DFT results

* amorphous InGaZnO4 of low density (5.24 g/cm³), Ga atom (bonded to 4 O; 3.36 Å from the defect) at interstitial H (charge -1; as H on metal; nearest metals Zn at 1.6 Å, Zn at 1.8 Å, Zn at 3.3 Å, Ga at 3.4 Å and Ga at 3.7 Å): r2SCAN (remark: not checked against measurements; a learned potential made the glass; usually not the lowest form at this charge; without the cell's charged background, about 0.2 eV higher per unit of positive charge; with the core hole its sign may differ) initial-state contribution to the Ga 1s binding energy shift from the average over Ga atoms in the defect-free film -0.20 eV, change in the atom's initial-state Ga 1s binding energy on introducing the defect 0.05 eV